First-principles data

zinc-blende gallium phosphide in F-43m, oxygen–silicon complex (O(P)–Si(Ga)), charge -1, spin 1/2, about C1 symmetry, nucleus: Si with 1 O at 1.60 Å and 3 P at 2.26 to 2.36 Å, part of the defect, 3.74 Å from the atom with the most spin | DD-PBE0 on HSE06 geometries (remark: this charge is never the stable one) | ∫(ρ↑ − ρ↓) dV over the atom's Voronoi cell 0.006 electrons
wurtzite ZnO in P63mc, Os on Zn's site, charge +1, spin 3/2, about Cs symmetry, nucleus: O with 3 Zn at 1.95 to 2.07 Å and 1 Os at 1.96 Å, 1.96 Å from the atom with the most spin, mean of 2 alike | r2SCAN on HSE06 geometries (remark: the ground state is unsure) | ∫(ρ↑ − ρ↓) dV over the atom's Voronoi cell 0.199 electrons
4H-silicon carbide in P6₃mc, mercury replacing silicon (Hg(Si)), 4H polytype, charge -1, spin 1/2, on the hexagonal site of Si, about C1 symmetry, nucleus: Hg with 4 C at 2.15 to 2.22 Å, part of the defect, 2.22 Å from the atom with the most spin | r2SCAN on HSE06 geometries | ∫(ρ↑ − ρ↓) dV over the atom's Voronoi cell 0.106 electrons
diamond cubic silicon in Fd-3m, boron–nickel complex (B(Si)–Niᵢ), charge 0, spin 1/2, about Cs symmetry, nucleus: Si with 4 Si at 2.36 to 2.44 Å and 1 Ni at 2.44 Å, 2.44 Å from the atom with the most spin, mean of 2 alike | DD-PBE0 on HSE06 geometries (remark: another electronic state than HSE06's) | ∫(ρ↑ − ρ↓) dV over the atom's Voronoi cell 0.032 electrons
cubic carbon (C) in Fd-3m, beryllium–tin complex (Be(C)–Sn(C)), charge -1, spin 1/2, about C3v symmetry, nucleus: C with 4 C at 1.52 to 1.54 Å, 3.51 Å from the atom with the most spin, mean of 3 alike | r2SCAN on HSE06 geometries | ∫(ρ↑ − ρ↓) dV over the atom's Voronoi cell 0.025 electrons
monoclinic zirconia in P2₁/c, strontium–tantalum complex (Sr(Zr)–Ta(Zr)), charge -2, spin 1/2, about C1 symmetry, nucleus: Zr with 7 O at 1.99 to 2.32 Å, 3.92 Å from the atom with the most spin | HSE06 | ∫(ρ↑ − ρ↓) dV over the atom's Voronoi cell 0.032 electrons | s-orbital spin population in the atom's PAW sphere 0.002 electrons | d-orbital spin population in the atom's PAW sphere 0.025 electrons
rutile tin dioxide in P4₂/mnm, platinum replacing tin (Pt(Sn)), charge +1, spin 1/2, about D2h symmetry, nucleus: Sn with 6 O at 2.05 to 2.16 Å, 3.73 Å from the atom with the most spin, mean of 4 alike | PBEsol on HSE06 geometries | ∫(ρ↑ − ρ↓) dV over the atom's Voronoi cell -0.001 electrons
ferroelectric orthorhombic hafnium oxide, silicon–oxygen complex (Si(Hf)–Oᵢ), charge -1, spin 1/2, about C1 symmetry, nucleus: Hf with 8 O at 2.12 to 2.44 Å, 2.26 Å from the atom with the most spin | HSE06 (remark: this charge is never the stable one; the electron may be partly the host's own) | ∫(ρ↑ − ρ↓) dV over the atom's Voronoi cell -0.011 electrons | site-projected net spin of p character (PAW sphere) -0.001 electrons | d-orbital spin population in the atom's PAW sphere -0.010 electrons
wurtzite aluminum nitride, titanium–hydrogen complex (Ti(Al)–Hᵢ), charge +1, spin 1/2, about Cs symmetry, nucleus: Ti with 4 N at 1.94 to 2.14 Å, part of the defect and with the most spin | DD-PBE0 on HSE06 geometries (remark: this charge is never the stable one) | ∫(ρ↑ − ρ↓) dV over the atom's Voronoi cell 0.881 electrons
zinc-blende indium phosphide in F-43m, cadmium–cadmium complex (Cd(In)–Cd(In)), charge -1, spin 1/2, about C2v symmetry, nucleus: P with 3 In at 2.54 to 2.55 Å and 1 Cd at 2.58 Å, 4.14 Å from the atom with the most spin, mean of 2 alike | HSE06 (remark: probably depends on the cell's size) | ∫(ρ↑ − ρ↓) dV over the atom's Voronoi cell 0.104 electrons | s-orbital spin population in the atom's PAW sphere 0.004 electrons | site-projected net spin of p character (PAW sphere) 0.059 electrons
cubic yttrium oxide in Ia-3, nitrogen–vacancy complex (N(O)–V(O)), charge +2, spin 1/2, about C1 symmetry, nucleus: Y with 4 O at 2.16 to 2.24 Å and 1 N at 2.21 Å, 2.21 Å from the atom with the most spin | PBEsol on HSE06 geometries | ∫(ρ↑ − ρ↓) dV over the atom's Voronoi cell 0.027 electrons
rutile titanium dioxide, molybdenum replacing titanium (Mo(Ti)), charge +1, spin 1/2, about Cs symmetry, nucleus: Ti with 6 O at 1.93 to 2.01 Å, 3.61 Å from the atom with the most spin, mean of 2 alike | DD-PBE0 on HSE06 geometries (remark: its structure isn't quite that of the measured centre) | ∫(ρ↑ − ρ↓) dV over the atom's Voronoi cell 0.014 electrons
zinc-blende SiGe, gallium–gallium complex (Ga(Si)–Ga(Si)), an ordered alloy, charge -1, spin 1/2, about C2v symmetry, nucleus: Si with 4 Ge at 2.37 to 2.41 Å, 2.37 Å from the atom with the most spin, mean of 2 alike | HSE06 (remark: the cell is far too small for this state) | ∫(ρ↑ − ρ↓) dV over the atom's Voronoi cell 0.006 electrons | s-orbital spin population in the atom's PAW sphere -0.001 electrons | site-projected net spin of p character (PAW sphere) 0.001 electrons | d-orbital spin population in the atom's PAW sphere 0.002 electrons
monoclinic IGZO (InGaZnO₄) in P2/m, lithium–tungsten complex (Li(Zn)–W(In)), Ga and Zn ordered in rows, charge +1, spin 1/2, on the In site with 6 O at a mean 2.19 Å, about C1 symmetry, nucleus: W with 6 O at 1.85 to 2.08 Å, part of the defect and with the most spin | HSE06 (remark: sensitive to the k-mesh) | ∫(ρ↑ − ρ↓) dV over the atom's Voronoi cell 0.769 electrons | s-orbital spin population in the atom's PAW sphere 0.069 electrons | site-projected net spin of p character (PAW sphere) 0.002 electrons | d-orbital spin population in the atom's PAW sphere 0.740 electrons | f-electron spin density integrated over the atomic PAW sphere 0.001 electrons
h-boron nitride, silicon–vacancy complex (Si(B)–V(B)), at the measured lattice, charge -3, spin 1/2, about C1 symmetry, nucleus: Si with 3 N at 1.69 to 1.80 Å, part of the defect and with the most spin | r2SCAN on HSE06 geometries | ∫(ρ↑ − ρ↓) dV over the atom's Voronoi cell 0.551 electrons
zinc-blende gallium arsenide in F-43m, zirconium replacing gallium (Zr(Ga)), charge 0, spin 1/2, about D2 symmetry, nucleus: Zr with 4 As at 2.61 Å, part of the defect and with the most spin | HSE06 | ∫(ρ↑ − ρ↓) dV over the atom's Voronoi cell 0.736 electrons | s-orbital spin population in the atom's PAW sphere 0.046 electrons | site-projected net spin of p character (PAW sphere) -0.003 electrons | d-orbital spin population in the atom's PAW sphere 0.432 electrons
zircon-type hafnium silicate, manganese replacing hafnium (Mn(Hf)), charge +1, spin 2, about Cs symmetry, nucleus: Mn with 6 O at 1.89 to 2.10 Å, part of the defect and with the most spin | DD-PBE0 on HSE06 geometries (remark: the ground state is unsure) | ∫(ρ↑ − ρ↓) dV over the atom's Voronoi cell 3.129 electrons
HZO (HfZrO₄) in Pc, tantalum–vacancy complex (Ta(Hf)–V(O)), polar orthorhombic phase, Hf and Zr in alternate (001) planes, charge 0, spin 1/2, on the O site with 2 Hf and 2 Zr at a mean 2.19 Å, about C1 symmetry, nucleus: Hf with 6 O at 2.02 to 2.23 Å, 3.52 Å from the atom with the most spin | r2SCAN on HSE06 geometries | ∫(ρ↑ − ρ↓) dV over the atom's Voronoi cell 0.019 electrons
sinoite (disilicon dinitride oxide), aluminum–aluminum complex (Al(Si)–Al(Si)), charge +1, spin 3/2, about C1 symmetry, nucleus: Al with 1 O at 1.68 Å and 3 N at 1.80 to 1.90 Å, part of the defect, 1.86 Å from the atom with the most spin | r2SCAN on HSE06 geometries | ∫(ρ↑ − ρ↓) dV over the atom's Voronoi cell -0.004 electrons
β-silicon nitride, aluminum–boron complex (Al(Si)–B(Si)), charge -1, spin 1/2, about Cs symmetry, nucleus: Si with 4 N at 1.73 to 1.76 Å, 3.22 Å from the atom with the most spin, mean of 2 alike | r2SCAN on HSE06 geometries | ∫(ρ↑ − ρ↓) dV over the atom's Voronoi cell 0.000 electrons
hexagonal lanthanum oxide, hafnium–zirconium complex (Hf(La)–Zr(La)), charge +1, spin 1/2, about Cs symmetry, nucleus: La with 7 O at 2.39 to 2.65 Å, 4.0 Å from the atom with the most spin, mean of 2 alike | PBEsol on HSE06 geometries (remark: this charge is never the stable one) | ∫(ρ↑ − ρ↓) dV over the atom's Voronoi cell 0.008 electrons
α-alumina in R-3c, gallium–copper complex (Ga(Al)–Cuᵢ), charge 0, spin 1/2, about C3 symmetry, nucleus: Cu with 1 Ga at 2.10 Å, 6 O at 2.12 to 2.17 Å and 1 Al at 2.28 Å, part of the defect, 2.1 Å from the atom with the most spin | r2SCAN on HSE06 geometries (remark: this charge is never the stable one) | ∫(ρ↑ − ρ↓) dV over the atom's Voronoi cell 0.171 electrons
beta-gallium oxide in C2/m, fluorine–vacancy complex (F(O)–V(Ga)), charge -1, spin 1/2, on the Ga site with 4 O at a mean 1.84 Å and the O site with 3 Ga at a mean 1.91 Å, about Cs symmetry, nucleus: F with 2 Ga at 1.95 to 1.96 Å, part of the defect, 7.44 Å from the atom with the most spin | r2SCAN on HSE06 geometries | ∫(ρ↑ − ρ↓) dV over the atom's Voronoi cell 0.000 electrons